Simulation summary

gas-phase dissociative electron attachment e⁻ + Rh(NH2)(chd) → Rh(chd)⁻ + NH2, chd: 1,3-cyclohexadiene by r2SCAN-D4//ωB97X-D3(BJ) (remark: not checked against measurements) => thermochemical threshold E_th(0 K) 3.03 eV
gas-phase dissociative ionization e⁻ + MoCl2(PMe3)2 → MoCl2(PMe3) + PMe3⁺ + 2 e⁻ by ωB97M-V//ωB97X-D3(BJ) (remark: not checked against measurements; a ground state's spin is unsure) => thermochemical threshold E_th(0 K) 9.28 eV
the gas-phase dissociative ionization e⁻ + CrO2(NH2)2 → CrO2(NH2)⁺ + NH2 + 2 e⁻ by PBE0-D3(BJ)//ωB97X-D3(BJ) (remark: not checked against measurements; a structure keeps a stray imaginary mode) => thermochemical threshold E_th(0 K) 12.27 eV
the gas-phase ion-pair formation e⁻ + C2F2 → C2F⁺ + F⁻ + e⁻, parent molecule: difluoroacetylene by ωB97M-V//ωB97X-D3(BJ) (remark: not checked against measurements) => thermochemical threshold E_th(0 K) 13.04 eV
the gas-phase ion-pair formation e⁻ + GeF4(NCMe) → GeF4⁻ + MeCN⁺ + e⁻, NCMe: acetonitrile by ωB97M-V//ωB97X-D3(BJ) (remark: not checked against measurements) => thermochemical threshold E_th(0 K) 10.69 eV
appearance of H⁺ from gaseous RuH2(CO)4 under electron impact (co-products: RuH(CO)4 + 2 e⁻) by B2GP-PLYP-D3(BJ)//ωB97X-D3(BJ) (remark: not checked against measurements) => thermochemical threshold E_th(0 K) 16.57 eV
dissociative electron attachment to gas-phase HfCl yielding Cl⁻ and Hf by B2GP-PLYP-D3(BJ)//ωB97X-D3(BJ) (remark: not checked against measurements; spin-contaminated; an atom's spin-orbit lowering may be too small) => thermochemical threshold E_th(0 K) 1.57 eV
reaction In(SH)3(g) + e⁻ → In(SH)2⁺(g) + SH(g) + 2e⁻ by ωB97M-V//ωB97X-D3(BJ) (remark: not checked against measurements) => thermochemical threshold E_th(0 K) 10.22 eV
gas-phase dissociative ionization e⁻ + In(NMe2)2 → In(NMe2)⁺ + NMe2 + 2 e⁻ by r2SCAN-D4//ωB97X-D3(BJ) (remark: not checked against measurements) => thermochemical threshold E_th(0 K) 7.43 eV
gas-phase dissociative ionization e⁻ + GeMe(NH2)3 → GeMe(NH2)2 + NH2⁺ + 2 e⁻ by PBE0-D3(BJ)//ωB97X-D3(BJ) (remark: not checked against measurements) => thermochemical threshold E_th(0 K) 14.70 eV
appearance of H⁺ from gaseous TaHF3 under electron impact (co-products: TaF3 + 2 e⁻) by PBE0-D3(BJ)//ωB97X-D3(BJ) (remark: not checked against measurements) => thermochemical threshold E_th(0 K) 16.27 eV
the gas-phase dissociative electron attachment e⁻ + ZrCl3(NCO) → ZrCl3 + NCO⁻ by B2GP-PLYP-D3(BJ)//ωB97X-D3(BJ) (remark: not checked against measurements) => thermochemical threshold E_th(0 K) 1.61 eV